PET-MAD-S 1.6 (machine-learned potential) gives V2O (P-3m1) a V/N of 10.3 A^3/atom. r2SCAN predicts that Na2LiAg3C6 (R32) has a V/N of 19.7 A^3/atom. AM05 gives HfCuAg (I4mm) a theoretical E_gap of 0.00 eV. PBEsol gives RuAuSn4 (P4/mmm) an elastic constant C33 of 129.2 GPa, an elastic constant C44 of 30.36 GPa, a polarization-averaged intraband plasma energy of 4.387 eV, a free-carrier plasma energy in the ab plane of 4.651 eV, a c-axis unscreened plasma energy of 3.805 eV and a direction-averaged resistivity scaling figure of merit (ρ_0λ) of 17.94 10⁻¹⁶ Ω m².